According to LDA, Cu1 In1 S4 Si1 (#82) has a volume of 20.5 Å³/atom.
According to PBEsol, Rh6Al2B (Fm-3m) has an electronic DOS in a window of about ±0.2 eV centered on the Fermi energy of 0.721 states/eV per atom, a Hill shear modulus of 107.9 GPa, a Young's modulus (Voigt–Reuss–Hill average) of 281.5 GPa, an elastic stiffness constant C11 of 357.6 GPa, an elastic stiffness constant C12 of 181.8 GPa and an elastic stiffness constant C44 of 123.7 GPa.
At the WC level, Fe2 Hf1 Mn2 Si4 Zr1 (#21) (remark: doubtful: it includes the strain energy of another functional's geometry) shows a formation energy of -0.62 eV atom⁻¹.
According to PBEsol, Cu1 Ru2 (#187) (same cell size and shape as Ru2Rh) has an electronic DOS in a window of about ±0.2 eV centered on the Fermi energy of 0.862 states/eV per atom, a spin polarization near EF of 0.81 % and a largest local magnetic moment (spin contribution) of 0.433 μB.
According to HSE06+D3(BJ), Hf1 Sn2 Te6 (#148) (under 2 GPa pressure) (remark: without LO-TO splitting) has a highest-frequency Γ mode without LO–TO splitting of 195 cm⁻¹.
According to PBEsol, Ge1 Pb1 Te4 (#97) has a volume of 29.7 Å³/atom.
According to r2SCAN, Ca1 K1 O4 Pb1 Rb1 (#10) has a volume of 16.4 Å³/atom.
According to r2SCAN, C1 Si5 (#156) ((0001) plane strained biaxially by +1.6%, remaining dimensions unchanged) (remark: without LO-TO splitting) has a highest-frequency Γ mode without LO–TO splitting of 728 cm⁻¹.